Simulation summary

| Compound | Space group | System | Method | Result |
|---|---|---|---|---|
| Cd4SSe2Te | R3m | biaxially strained by +2% in the (10-10) plane | r²SCAN | lowest optical phonon at the zone centre (negative if imaginary) 24.81 cm⁻¹ |
| YSc2In3N6 | P3m1 | - | PET-OMat-S (machine-learned potential) | lowest optical phonon at the zone centre (negative if imaginary) 62.80 cm⁻¹; mean lattice thermal conductivity at 300 K 5.272 W/(m K); lattice thermal conductivity across the c axis at 300 K 5.522 W/(m K); lattice thermal conductivity along the c axis at 300 K 4.773 W/(m K); mean lattice thermal conductivity at 300 K with a single isotope of each element 5.274 W/(m K) |
| La2Zn2PSbO2 | P4mm | uniaxial strain ∥ [100]: +3% | GAM | lowest optical phonon at the zone centre (negative if imaginary) 30.07 cm⁻¹ |
| SnSiO4 | Cmmm | uniaxial strain ∥ [001]: -1% | r²SCAN | lowest optical phonon at the zone centre (negative if imaginary) 145.8 cm⁻¹; mean lattice thermal conductivity at 300 K 36.63 W/(m K); mean lattice thermal conductivity at 300 K with a single isotope of each element 38.26 W/(m K) |
| K2Na2ZrSe4 | C2/m | - | GGA-PBEsol | lowest optical phonon at the zone centre (negative if imaginary) 19.05 cm⁻¹ |
| D03 Fe3Ge | - | +3% biaxial strain in (110), no Poisson relaxation | MACE-MPA-0 (machine-learned potential) | lowest optical phonon at the zone centre (negative if imaginary) 163.0 cm⁻¹ |
| MgGa2TiO6 | R3 | - | MACE-MPA-0 (machine-learned potential) | lowest optical phonon at the zone centre (negative if imaginary) 137.9 cm⁻¹ |
| Cd2HgS2Te | Imm2 | biaxially strained by +3% in the (010) plane | Stillinger-Weber (force field) | lowest optical phonon at the zone centre (negative if imaginary) 67.59 cm⁻¹ |